{"compound": "orthorhombic PtNi₃", "space_group": "Cmmm", "method": "PBEsol", "formation energy from the elements [eV atom⁻¹]": 0.0}
{"compound": "rhombohedral ordered In₀.₂₅Ga₀.₇₅Sb", "space_group": "R3m", "method": "LDA", "remark": "doubtful: it includes the strain energy of another functional's geometry", "formation energy from the elements [eV atom⁻¹]": -0.1}
{"compound": "orthorhombic Hf₃VO₈", "space_group": "Pmm2", "method": "WC", "remark": "doubtful: it includes the strain energy of another functional's geometry", "formation energy from the elements [eV atom⁻¹]": -3.3}
{"compound": "K2PtCl6-type rubidium hexachlorotitanate", "experiment": "formation enthalpy -1767 kJ/mol, or -2.035 eV/atom", "method": "LDA", "formation energy from the elements [eV atom⁻¹]": -2.1}
{"compound": "trigonal Zr₁₀Al₇", "space_group": "P-31m", "method": "PBEsol", "formation energy from the elements [eV atom⁻¹]": -0.4}
{"compound": "hexagonal Sr₆GaAs₅", "space_group": "P6₃/mcm", "method": "PET-OMAD-S (machine-learned potential)", "formation energy from the elements [eV atom⁻¹]": -1.0}
{"compound": "rhombohedral Mg₄TlSb", "space_group": "R-3m", "method": "PBE+D3(BJ)", "remark": "doubtful: it includes the strain energy of another functional's geometry", "formation energy from the elements [eV atom⁻¹]": -0.1}
{"compound": "Au2In3", "space_group": "C2/m", "method": "PBEsol+D3(BJ)", "remark": "doubtful: it includes the strain energy of another functional's geometry", "formation energy from the elements [eV atom⁻¹]": -0.1}